Calculated properties

| Compound | Space group | lab value | Functional | E_form [eV per atom] |
|---|---|---|---|---|
| MgSiO3 | Ibam | MgSiO3 (enstatite (orthorhombic), Pbca): formation enthalpy = -1545.6 kJ/mol, or -3.2037 eV/atom (298.15 K) | SevenNet-0 (machine-learned potential) | -2.81 |